{"compound": "Hg2Zn5S6Te", "space_group": "R3m", "system": "+2% biaxial strain in the (0001) plane, other dimensions held", "method": "r2SCAN+D3(BJ)", "energy relative to the unstrained cell [meV/atom]": 7.600, "mean in-plane stress, positive in tension [GPa]": 2.776}
{"compound": "diopside (CaMgSi2O6)", "space_group": "C2/c", "system": "+1% biaxial strain in the (001) plane", "method": "PET-OMat-S (machine-learned potential)", "energy relative to the unstrained cell [meV/atom]": 1.378, "mean in-plane stress, positive in tension [GPa]": 1.864}